[RPBE//r²SCAN+rVV10] otherwise hydrogen-terminated GaN(0001) 2×2 surface with nitrogen adatoms, reaction CH3* + H* → CH4(g) (recombinative desorption) at an adatom and the nearest rest atom (N-CH3 and Ga-H), 1.05 nm² supercell (remark: r2SCAN+rVV10 missed its lab check on barriers; a spin crossing wasn't calculated; its electronic state is in doubt): energy barrier = 3.70 eV, ΔE‡_rev (adsorbed products) = 2.21 eV
[optB88-vdW//r²SCAN+rVV10] bare Mo(110), reaction SiMe3(NMe2) → C5H14NSi* + H* (by C-H scission; SiMe3(NMe2) = (dimethylamino)trimethylsilane), 1.12 nm² cell (remark: r2SCAN+rVV10 missed its lab check on barriers): ΔE‡ (from the adsorbed state) = 0.48 eV, transition-state energy relative to the separated reactants = -0.67 eV
[r²SCAN+rVV10] amorphous Al2O3 with 7.2 OH per nm², etch step HCl(g) → Cl (held as an anion, near the surface but with no covalent bond to it) + H (on 1 OH) (HCl splitting its H-Cl bond, starting over Al and O), 1.11 nm² cell (remark: not checked against measurements; no saddle was found; one patch of a glass that a learned potential made; the barrier from the intact adsorbed state is unknown; the surface is metastable, as it has a lower form): activation barrier from the start of the path = 0.00 eV
[HSE06-D3(BJ)//r²SCAN+rVV10] amorphous TiO₂ with 4.1 OH per 100 Å² of surface, reaction C4H9S* + H2O → BuSH + OH* at a full inhibitor layer of butanethiol (bound by BuSH + OH* → C4H9S* + H2O; 2.7 per nm²), surface cell area 1.46 nm² (remark: r2SCAN+rVV10 missed its lab check on layers' densities and losses; one patch of a glass that a learned potential made): ΔE‡ (from the adsorbed state) = 0.65 eV, transition-state energy relative to the separated reactants = -0.08 eV, reaction energy from the separated reactants to the adsorbed products = -0.69 eV, energy of the separated products relative to the separated reactants = 0.35 eV, desorption energy E_des of the gas-phase product = 1.04 eV
[HSE06-D3(BJ)//r²SCAN+rVV10 with a CCSD(T) cluster correction] α-cristobalite SiO₂ cut along the (101) plane and hydroxylated to 4.9 Q³ Si–OH groups per nm², etch step (*O)3Si(OH) + HCOOH(g) → (*O)2Si(OCHO)(OH) + *OH (HCOOH breaking the Si-O back bond), cell area 1.63 nm² (remark: r2SCAN+rVV10 missed its lab check on barriers): intrinsic activation barrier (referenced to the adsorbed reactants) = 1.73 eV, transition-state energy relative to the separated reactants = 0.94 eV, reverse barrier = 0.24 eV, effective barrier (largest energy rise from an earlier to a later state along the pathway) = 1.73 eV
[rev-vdW-DF2//r²SCAN+rVV10] clean (0001) facet of Ru, reaction MoO2Br2 → MoOBr2* + O*, surface cell area 1.01 nm² (remark: r2SCAN+rVV10 missed its lab check on barriers; a higher saddle may lie on the way; a lower path may exist; a structure isn't fully relaxed; the adsorbed molecule has a nearly broken bond): ΔE‡ (from the adsorbed state) = 1.43 eV
[ωB97M-V//r²SCAN+rVV10] a-Si₂N₂O surface with 1.7 NH₂ nm⁻², 3.4 OH nm⁻² and 3.4 NH nm⁻², reaction N-H* + Si2H6 → N-SiH3* + SiH4, surface cell area 1.18 nm² (remark: r2SCAN+rVV10 missed its lab check on barriers; its edge-sharing tetrahedra may be unusually reactive; one patch of a glass that a learned potential made; the slab has a lower form): ΔE‡ (from the adsorbed state) = 1.81 eV, transition-state energy relative to the separated reactants = 1.26 eV
[RPBE//r²SCAN+rVV10] clean (110) facet of W, reaction SiMe3(NHSiMe3) → C6H18NSi2* + H* (by C-H scission; SiMe3(NHSiMe3) = hexamethyldisilazane), surface cell area 1.13 nm² (remark: r2SCAN+rVV10 missed its lab check on barriers): ΔE‡ (from the adsorbed state) = 0.56 eV, transition-state energy relative to the separated reactants = 1.64 eV
[HSE06-D3(BJ)//r²SCAN+rVV10] Si(100)-(2×1), with one OH and one H on each dimer, and every OH on the same side of the row, reaction BuSH → SBu* + H* (by S-H scission, opening one of the surface's Si-Si bonds; BuSH = butanethiol), 1.18 nm² cell (remark: r2SCAN+rVV10 missed its lab check on barriers): ΔE‡ (from the adsorbed state) = 1.57 eV, transition-state energy relative to the separated reactants = 0.86 eV
[rev-vdW-DF2//r²SCAN+rVV10] β-Si₃N₄(0001) with a mixed termination of 6.0 OH nm⁻² and 6.0 NH nm⁻², etch step (*N)2(*NH)Si(OH) + HCl(g) → (*N)2(*NH)SiCl + H2O(g) (HCl replacing OH), cell area 1.50 nm² (remark: r2SCAN+rVV10 missed its lab check on barriers; a lower path may exist; the surface is metastable, as it has a lower form): intrinsic activation barrier (referenced to the adsorbed reactants) = 1.75 eV, transition-state energy relative to the separated reactants = 1.42 eV, ΔE‡_rev (adsorbed products → TS) = 1.54 eV
[r²SCAN+rVV10] clean Si(001)-2×1, reaction Ge2H6(g) → Ge2H5* + H* (dissociative adsorption) at neighbouring atoms of two dimers in one row (bare Ge and bare Ge), 2.36 nm² cell (remark: this method missed its lab check on barriers): transition-state energy relative to the adsorbed state = 0.30 eV, transition-state energy relative to the separated reactants = -0.36 eV, reverse barrier = 1.50 eV
[RPBE//r²SCAN+rVV10] Ge(110), with one H on each top Ge atom, etch step (*Ge)(*GeH)2GeH + H2O(g) + H2O(g) → (*Ge)(*GeH)2Ge(OH) + H2(g) + H2O(g) (H2O replacing H, with a second H2O as the proton's relay), 1.36 nm² cell (remark: r2SCAN+rVV10 missed its lab check on barriers): intrinsic activation barrier (referenced to the adsorbed reactants) = 1.87 eV, transition-state energy relative to the separated reactants = 1.74 eV, ΔE‡_rev (adsorbed products → TS) = 1.73 eV